Calculated properties

| Formula | Symmetry | Method | Unsigned on-site spin magnetic moment (Cr, w/ SOC) [μB] |
|---|---|---|---|
| Li₃CrPu₃S₈ | R3̄m | r²SCAN | 2.78 |